Compound	Space group	System	Functional	Remark	Result
MgCu3Zn2	P63/mmc	(10-10) surface, 10.8 Å film	r²SCAN+D4	-	surface energy 1.80 J/m2
CsCdInP2	C2/m	(100) surface, 13.7 Å film	DFT-PBEsol	-	electron affinity 2.95 eV
FeGe2	I4/mcm	Sb substituting for Fe, 1 in 8	r²SCAN+rVV10	-	density of states within about 0.4 eV of the Fermi level 0.434 states/eV per atom; spin polarisation near the Fermi level -1.17 %; net spin moment of the cell 13.71 μB; largest spin moment on one atom 2.508 μB
BaSn2Te3	P-3m1	-	DFT-PBEsol	-	elastic constant C13 33.43 GPa; elastic constant C33 63.36 GPa; elastic constant C44 38.89 GPa; Poisson's ratio (Hill average) 0.262; longitudinal speed of sound in a polycrystal 3.439 km/s; transverse speed of sound in a polycrystal 1.954 km/s
cuprite (copper(I) oxide)	-	(311) surface, 7.6 Å film	DFT-r2SCAN	-	mean distance to the nearest neighbour 1.832 Å; distance between the film's outermost nuclei 6.692 Å; shortest distance between two atoms 1.749 Å
AgCu3	-	(110)-cut slab, about 8 Å thick ({100} on the underlying cubic axes), with In for the outermost Ag	DFT-PBEsol	-	work function 4.53 eV
ScCrS3	R-3	Ca substituting for Sc, 1 in 6	optB88-vdW	-	calculated widest gap near the Fermi level 0.706 eV; calculated gap between filled and empty levels 0.000 eV
Ti4MoIr3	I4/mmm	(100) surface, 8.8 Å film	DFT (LDA)	-	density of states within about 0.2 eV of the Fermi level 0.732 states/eV per atom
TiIrCoGe	I-4m2	(100) surface, 9.6 Å film	r²SCAN+rVV10	-	surface energy 2.67 J/m2
Ta2NbW5	I4/mmm	(100) surface, 6.8 Å film	DFT-PBEsol	-	density of states within about 0.2 eV of the Fermi level 0.906 states/eV per atom
VP2S6	R3	ultrathin sheet, 1 layer	r²SCAN+rVV10	-	work function 6.18 eV
YPtAg	Cmcm	(010) surface, 14.3 Å film	rev-vdW-DF2	doubtful: it includes the strain energy of another functional's geometry	surface energy 1.70 J/m2
Rh5CuAl4	P4/mmm	Cu(Rh)^{0} (next to 4 Al and 4 Cu), 40-atom cell	r²SCAN+SOC	-	density of states within about 0.4 eV of the Fermi level 0.278 states/eV per atom
In5As2Sb3	Cm	(010) surface, 9.0 Å film	EV93	-	electron affinity 3.40 eV
CdZn3S2Te2	Cm	Ag substituting for Zn (site 6 of 6), 1 in 12	PBEsol+D3	doubtful: it includes the strain energy of another functional's geometry	substitution energy 0.77 eV
CrRu5	Cm	(010) surface, 4.0 Å film	DFT-HSE06	-	calculated band gap 0.00 eV